A two-dimensional crystal of CPH$_6$F was studied in DFT-r2SCAN (remark: doubtful), where its electron affinity (EA) equals 1.81 eV.